When CLa4Zn in C2/c is calculated with r2SCAN, the DOS at the Fermi level is 0.86 per eV per atom. When Ba3SbP in P21/c is calculated with r2SCAN+rVV10, the pressure derivative of the band gap is -73.4 meV/GPa, the theoretical derivative of the band gap with respect to ln V is 1.89 eV, the theoretical rate of change of the minimum vertical gap with the natural logarithm of volume is 1.89 eV and the modulus of hydrostatic compression is 25.7 GPa. We ran r2SCAN+rVV10 on C21H28Cl6O3 in P1 and found that its C 2p PDOS per atom integrated over occupied states is 2.8, its DOS-weighted average of E − E_VBM over occupied C 2p states is -5.11 eV, its H 1s PDOS per atom integrated over occupied states is 0.7, its DOS-weighted average of E − E_VBM over occupied H 1s states is -5.40 eV, its O 2p PDOS per atom integrated over occupied states is 4.5 and its DOS-weighted average of E − E_VBM over occupied O 2p states is -4.93 eV. We ran r2SCAN+rVV10 on AuKPuS3 in Cmcm and found that its electron DOS effective mass is 5.3 m_e, its N_C (300 K) is 3.1e+20 per cm³, its energy offset of the next same-spin conduction band is 0.00 eV, its valence-band hole effective mass is 1.6 m_e, its valence-band density-of-states effective mass is 2.7 m_e and its N_v at room temperature is 1.1e+20 per cm³.